Calculated properties

TASK predicts that an O vacancy with added H near the interface of SiO2 on 4H-SiC(11-20) (0.6 Å into the a-SiO2 from interface 1) (remark: one site in one model; one charge is only metastable; the passivant doesn't stay bonded at the defect; the same calculation in HSE06 missed its lab check) has an Et − Ev (+3/+2), 4H-SiC of -1.11 eV, an Et − Ev (+3/+1), 4H-SiC of -1.04 eV and an Et − Ev (+2/+1), 4H-SiC of -0.98 eV.